First-principles data

1. hafnium oxide (HfO₂), two-dimensional crystal, biaxially strained in plane by +2.4%: PBE VBM depth below vacuum 7.6 eV
2. Zr2S3Se, sheet: HSE06@PBE VBM depth below vacuum 6.6 eV